Calculated properties

r²SCAN predicts that largely disordered La on top of a-Al2O3, with 2 interfacial O atoms per nm² (remark: a learned potential made the glass) has a work function of the separated electrode of 2.792 eV and a work of separation with slabs frozen at the interface geometry of 3.546 J m⁻².

r²SCAN gives largely disordered NbTl on top of a-ZrO2, with 4.5 interfacial O atoms per nm² (remark: a learned potential made the glass) a work function of the separated electrode of 4.689 eV.

r²SCAN gives Au3Mo on top of a-HfSiO4 (remark: a learned potential made the glass) a work function of the separated electrode of 4.765 eV and a work of separation with slabs frozen at the interface geometry of 0.371 J m⁻².

r²SCAN predicts that NiY on top of a-Al2O3 (remark: a learned potential made the glass) has a work function of the separated electrode of 2.910 eV and a work of separation with slabs frozen at the interface geometry of 2.709 J m⁻².

r²SCAN predicts that largely disordered AlPt on top of a-ZrO2 (remark: a learned potential made the glass) has a work function of the separated electrode of 4.468 eV and a work of separation with slabs frozen at the interface geometry of 2.783 J m⁻².

r²SCAN predicts that largely disordered PtSc on top of a-Al2O3, with 2 interfacial O atoms per nm² (remark: a learned potential made the glass) has a work function of the separated electrode of 3.390 eV and a work of separation with slabs frozen at the interface geometry of 3.715 J m⁻².

r²SCAN predicts that crystalline MoTi on top of a-HfO2, with 2 interfacial O atoms per nm² (remark: a learned potential made the glass) has a work function of the separated electrode of 4.612 eV and a work of separation with slabs frozen at the interface geometry of 3.554 J m⁻².

r²SCAN predicts that crystalline Sr on top of a-Al2O3 (remark: a learned potential made the glass) has a work function of the separated electrode of 2.653 eV and a work of separation with slabs frozen at the interface geometry of 2.772 J m⁻².

r²SCAN predicts that crystalline Pt3Mo on amorphous Al2O3 with 4.5 O/nm² between them (remark: a learned potential made the glass) has a work function of the separated electrode of 6.005 eV and a work of separation with slabs frozen at the interface geometry of 2.101 J m⁻².

r²SCAN predicts that crystalline Nb3MoC4 on top of a-ZrO2, with 7 interfacial O atoms per nm² (remark: a learned potential made the glass) has a work function of the separated electrode of 5.610 eV.

r²SCAN gives crystalline W3Ni on top of a-ZrO2, with 7 interfacial O atoms per nm² (remark: a learned potential made the glass) a work function of the separated electrode of 5.399 eV and a work of separation with slabs frozen at the interface geometry of 2.342 J m⁻².

r²SCAN predicts that crystalline Hf3WN4 on top of a-ZrO2, with 2 interfacial O atoms per nm² (remark: a learned potential made the glass) has a work function of the separated electrode of 4.920 eV and a work of separation with slabs frozen at the interface geometry of 4.919 J m⁻².